DFT results

With PBEsol on r²SCAN geometries, we obtain for the recoil ejection of HfF from the surface of a-HfO2 with OH at 6.7 per nm², then fluorine-substituted (F for OH, 6.7 per nm²) (outward normal kick, whole HfF moiety, anchored by 2 Hf-O and 3 Hf-F bonds, Hf 1.90 Å below the highest atom, 1.19 nm² cell, 0 K) (remark: not checked against measurements; a learned potential made the glass) an unrelaxed removal energy of neutral HfF (all atoms fixed) of 19.75 eV.